When the initial uptake of bis(ethylcyclopentadienyl)ruthenium after the inhibitor butylphosphonic acid (100 Pa; a layer with a one-molecule gap in each cell wherever it stays, which leaves SiOCH with none) on amorphous WO3 with 4.1 OH per nm² (a model of tungsten's native oxide) versus methylated amorphous SiO2 (a model of SiOCH), with 2.8 Si-CH3 and 1.4 OH per nm² (10 Pa precursor partial pressure) is calculated with transition-state theory on HSE06-D3(BJ)//r²SCAN+rVV10 (no better than guessing on published processes) (remark: r2SCAN+rVV10 missed its lab check on sticking probabilities; first steps on ideal surfaces, not a film's selectivity; one patch of a glass that a learned potential made; the limits are for a further step that takes 1 s or no time; the slab may have a lower form; this approach missed its lab check on selectivity; uptake on SiOCH may be too high; uptake on oxidised W is rough), the lower-bound estimate of the decadic logarithm of the uptake-rate ratio of oxidised W to SiOCH at 150 °C is 10.5 and the log10(rox-W/r_SiOCH) upper bound (150 °C) is 22.8.